First-principles data

Q: What does LC-ωPBE-D3(BJ)/SMD//B3LYP-D4 with no outer waters give for the aqueous conversion of [Cu(H2PO4)(H2O)5]⁺ (octahedral, doublet, ligand bound by 1 phosphoryl O, protonated at phosphoryl O ×2) to [Cu(H2PO4)(H2O)3]⁺ (square planar, doublet, ligand bound by 1 phosphoryl O, protonated at phosphoryl O ×2) (balanced by liquid water; ligand, in any protonation state: phosphate) (remark: not checked against measurements)?
A: The standard Gibbs energy change at 25 °C is 1.0 kJ/mol.

Task: estimate the r2SCAN-D4/SMD//B3LYP-D4 with no outer waters result for the aqueous conversion of [Ti(OH)4(H2O)]⁻ (trigonal bipyramidal, doublet) to [Ti(OH)4]⁻ (tetrahedral, doublet) (balanced by liquid water) (remark: not checked against measurements).
Answer: standard Gibbs energy change at 25 °C 3.1 kJ/mol

Q: What does PBE0-D3(BJ)/SMD//B3LYP-D4 with no outer waters give for the aqueous conversion of [Zr(H2O)8]⁴⁺ (square antiprismatic, singlet) to [Zr(H2O)9]⁴⁺ (tricapped trigonal prismatic, singlet) (balanced by liquid water) (remark: not checked against measurements)?
A: The standard Gibbs energy change at 25 °C is 33.4 kJ/mol.

Q: What does PBE0-D3(BJ)/SMD//B3LYP-D4 with no outer waters give for the aqueous conversion of [CeCl(OH)(H2O)6]²⁺ (dodecahedral, singlet) to [CeCl(OH)(H2O)7]²⁺ (capped square antiprismatic, singlet) (balanced by liquid water) (remark: not checked against measurements)?
A: The standard Gibbs energy change at 25 °C is 19.5 kJ/mol.